Computed values

orthorhombic manganese monophosphide(001) surface in Pnma, film thickness 11.6 Å by PBE (remark: doubtful) => work function 5.19 eV
tetragonal CHfN2Ti2(110) surface in I4/mmm, film thickness 6.6 Å by RPBE => work function 2.66 eV
rhombohedral CoFe(11-20) surface in R-3m, film thickness 6.3 Å by PBE => work function 4.24 eV
ε-Au3In(100) surface, film thickness 9.4 Å by PBEsol+D3(BJ) => work function 4.92 eV
HfTiSi2 in P21/m, (010) surface, 9.2 Å film by PBE => work function 3.77 eV
delta-WN in P-6m2, (11-20) surface, 4.3 Å film by PBEsol => work function 4.48 eV [experiment: WN (phase not stated): work function = 5 eV]
orthorhombic NbP2Ti(100) surface in Imm2, film thickness 9.9 Å by rev-vdW-DF2 => work function 4.75 eV
tetragonal Co2Si2Zr(100) surface in I4/mmm, film thickness 3.7 Å by optB86b-vdW => work function 4.76 eV
orthorhombic MoSe4Ta in Pmmn, nanosheet, number of layers: 2 by PBE+D3(BJ) => work function 5.43 eV
FeSi-type osmium monosilicide(001) surface, film thickness 9.6 Å by PW91 => work function 4.93 eV
tetragonal BaGaLiP2(100) surface in I-4m2, film thickness 6.0 Å by PBEsol => work function 3.84 eV
NbTiN2 in P3m1, (11-20) surface, 4.8 Å film by r2SCAN => work function 3.34 eV
Ba4Sr in I4/m, (100) surface, 5.4 Å film by r2SCAN => work function 2.35 eV
S5Te3W4, nanosheet by r2SCAN (remark: doubtful) => work function 5.23 eV
monoclinic Ge2MoSi4W2(001) surface in C2, film thickness 20.1 Å by r2SCAN => work function 4.44 eV
BiSb3Se6, substitutional titanium on the antimony site (Ti(Sb)) (site 1 of 3) in a sheet, 1 out of 6 by PBEsol (remark: doubtful) => work function 4.61 eV
WSiC2 in R3m, (11-20) surface, 9.3 Å film by PBEsol => work function 4.79 eV
hexagonal N2NbTa(11-20) surface in P-6m2, film thickness 8.8 Å by PBEsol => work function 4.33 eV
Al2CoCu, (110) surface slab, thickness ≈ 10 Å, Ni substituted for the outermost Al by r2SCAN (remark: doubtful) => work function 4.84 eV
MoNi4 in I4/m, (110) surface, 4.1 Å film by PBE => work function 4.63 eV
tetragonal niobium monophosphide(110) surface in I41md, film thickness 5.9 Å by LDA => work function 4.09 eV
AsINi2, (11-20) surface slab, about 8 Å thick, orientation given in the ordered crystal's axes, with chlorine in place of the outermost iodine by PBE => work function 5.23 eV
orthorhombic O2RhS2W(010) surface in Cmmm, film thickness 16.0 Å by PBEsol => work function 5.63 eV
BaMg2N2, (110) surface slab, around 11 Å in thickness, indices relative to the ordered structure's axes by PBE+D3(BJ) (remark: doubtful) => work function 2.37 eV